r2SCAN gives Ag on Si's site in β-Si3N4 (P63/m) (net spin 1 μB at charge -2 and 0 μB at charge -3) (remark: such barriers missed their lab check, and real ones can be far lower) a classical capture barrier from the configuration-coordinate curves (electron capture at charge -2) of 1.69 eV, a Marcus capture barrier (electron capture at charge -2) of 1.07 eV and a Marcus capture barrier (hole capture at charge -3) of 1.73 eV.
r2SCAN predicts that V_O in o-hafnium dioxide (Pca21) (4-fold Hf-coordinated O site, mean distance 2.18 Å, total magnetic moment 1 μB for q = +1 and 0 μB for q = 0, metastable configuration for q = +1) (remark: such barriers missed their lab check, and real ones can be far lower) has a classical capture barrier from the configuration-coordinate curves (electron capture at charge +1) of 0.25 eV, a Marcus capture barrier (electron capture at charge +1) of 0.20 eV, a classical capture barrier from the configuration-coordinate curves (hole capture at charge 0) of 1.26 eV and a Marcus capture barrier (hole capture at charge 0) of 1.20 eV.